Simulation summary

otherwise H-saturated Si(001)(2×1), reaction SiH3* + H* → SiH2* + H2(g) (elimination from an adsorbed fragment; the group's H leaves with the other site's H, and its Si atom bonds to that site) at neighbouring atoms of two dimers in one row (Si-SiH3 and Si-H), periodic surface cell, 2.36 nm² by r2SCAN+rVV10 → ΔE_ZPE of activation -0.11 eV, ZPE contribution to the reaction energy, taken to the separated products -0.15 eV